Simulation summary

Formula, Symmetry, Functional, Result
V5Rh4Pt, P4/mmm, r2SCAN meta-GGA, average V Bader charge 1.05 e; average Rh Bader charge -1.03 e; average Pt Bader charge -1.11 e
Ca2Yb(BO3)2, C2/m, r2SCAN meta-GGA, average Ca Bader charge 1.61 e; average Yb Bader charge 1.71 e; average B Bader charge 2.39 e; average O Bader charge -1.62 e